Computed values

Formula, Symmetry, System, Functional, Remark, Result, lab value
FeIr2Ga, Fm-3m, under 6 GPa pressure, r2SCAN, -, cell length a 5.986 Å; ρ 15.79 g/cm^3; mean nearest-neighbour distance 2.592 Å; mean Ir-site bond distance (CN = 8) 2.592 Å, -
InAlGe2O7, C2/m, -, r2SCAN, -, median optical transition energy 10.86 eV, -
antifluorite dipotassium hexachlororhenate, Fm-3m, -, vdW-DF-cx, not the ground state, max. atomic spin moment ms 2.156 Bohr magnetons, "ordered moment = 2.6 μB (for Re, neutron diffraction)"
Mg3CdZn2Se6, Cm, -, PET-MAD-S 1.6 (machine-learned potential), -, "polycrystalline shear modulus in the Voigt-Reuss-Hill approximation 20.20 GPa; VRH-averaged elastic modulus E 53.61 GPa; Voigt-Reuss-Hill Poisson ratio ν_VRH 0.327; longitudinal wave velocity of the polycrystalline aggregate 4.282 km/s; speed of sound (shear waves, polycrystal) 2.171 km/s; Debye characteristic temperature from elastic data 246.1 K", -
Chevrel-phase NpMo6Se8, R-3, -, r2SCAN, -, density of states within about 0.4 eV of the Fermi energy 0.444 states/eV per atom; spin polarization ratio near the Fermi energy 39.48 %; max. atomic spin moment ms 3.426 Bohr magnetons, -
BiPO4 (bismuth orthophosphate), I41/amd, -, PBEsol, -, median optical transition energy 7.605 eV, -
La2SnO, P4/nmm, -, PBEsol, -, ΔHf -1.95 eV atom⁻¹, -
BaGa2B2O7, Cmcm, -, HSE06+BSE, -, real part of the complex refractive index at 589 nm with excitonic effects 1.825, -
MnTe2, P63mc, on the lattice of TiTe2, rev-vdW-DF2, -, magnetization M 0.91 μ_B/atom, -
Ti2WAl2, P4/mbm, -, HSE12s, -, volume 15.8 Å³/atom, -
Ta3NbRu4, I4/mmm, -1.6% strain applied along the [110] axis, PBEsol, -, computed band gap 0.00 eV, -
K2ScRuO6, Fm-3m, -, LDA, -, density of states within about 0.2 eV of the Fermi energy 0.333 states/eV per atom; polycrystalline shear modulus in the Voigt-Reuss-Hill approximation 93.13 GPa; VRH-averaged elastic modulus E 234.5 GPa; c11 344.6 GPa; c12 70.75 GPa; c44 71.63 GPa, -
Tl2ZnF4, I4/mmm, -, HSE06, -, computed smallest direct gap 4.918 eV, -
Zn2STe, R3m, -, PET-OMat-S (machine-learned potential), -, volume 24.8 Å³/atom, -
Ti3Cu4, I4/mmm, (001) plane strained biaxially by +2.4%, LDA (VWN), doubtful: the smearing may have much effect on the result, magnetization M 0.00 μ_B/atom, -
Sc2PbZrO6, R3, -, r2SCAN0, -, E_onset (α = 10 μm⁻¹) 5.815 eV; optical reflectance for 589 nm light 12.84 %; refractive index at a wavelength of 589 nm 2.117; extinction coefficient at 589 nm 0.000; refractive index at a wavelength of 193 nm 2.631; extinction coefficient at 193 nm 0.359, -
L10 PtMn, -, +2.25% strain applied along the [100] axis, MS-PBEl, "doubtful: the run may have ended in a false, metastable or unconverged electronic or spin state", density of states within about 0.4 eV of the Fermi energy 0.416 states/eV per atom; max. atomic spin moment ms 3.834 Bohr magnetons, "unstrained PtMn (P4/mmm): ordered moment = 4.3 μB (for Mn, atomically ordered)"
C8H2Cl4O4, C2/m, lattice fixed to that of C8H2Br4O4, rVV10, -, lowest Γ-point phonon frequency excluding acoustic modes (imaginary reported as negative) 38.88 cm⁻¹, -
Ti5Mg2, C2/m, -, r2SCAN, -, volume 18.1 Å³/atom, -
CoNiCu, P4/nmm, -, PBEsol, -, density of states within about 0.2 eV of the Fermi energy 0.899 states/eV per atom; spin polarization ratio near the Fermi energy -61.95 %; max. atomic spin moment ms 1.639 Bohr magnetons, -
VCo6Ge, P4/mmm, (001) plane strained biaxially by -1.5%, PBEsol+DMFT, -, largest long-lived d-shell local moment in the paramagnetic state 0.717 Bohr magnetons; max. d-shell μ_inst 1.845 Bohr magnetons; QP mass enhancement 1.716, -
Co4CuAg, P4/mmm, -, PBEsol+DMFT, -, largest long-lived d-shell local moment in the paramagnetic state 1.153 Bohr magnetons; max. d-shell μ_inst 1.720 Bohr magnetons; QP mass enhancement 3.242, -
PuAl3, Pm-3m, -, PBEsol, not the ground state, "c12 50.70 GPa; c44 72.73 GPa; max. atomic spin moment ms 4.757 Bohr magnetons; Voigt-Reuss-Hill Poisson ratio ν_VRH 0.202; longitudinal wave velocity of the polycrystalline aggregate 4.861 km/s; speed of sound (shear waves, polycrystal) 2.972 km/s", -
CH3N3O2Se, P-1, -, HSE06+D3, -, ρ 2.313 g/cm^3; mean nearest-neighbour distance 1.267 Å; cell length a 5.804 Å; b 6.061 Å; cell parameter along the c axis 7.812 Å; mean Se-site bond distance (CN = 2) 1.610 Å, -